crystal; symmetry; method; ΔHf [eV/atom]
K8Cu3O8; P-1; r²SCAN; -1.16
Na2CaHfF8; I-4; r²SCAN; -3.79
Cs3Rb3Se2S4; P-62m; r2SCAN+rVV10; -1.09
Ni1 Sc1 Zr1; No. 69; r²SCAN; -0.27
Fe3Ni4Sb4; I-42m; r²SCAN; -0.09
TaSCl; P63mc; r2SCAN+rVV10; -1.37
Br1 Fe1 O3 Sr2; No. 129; r2SCAN+U+rVV10; -2.58
As1 F2 S2 Sb1; No. 26; r2SCAN+D4; -1.14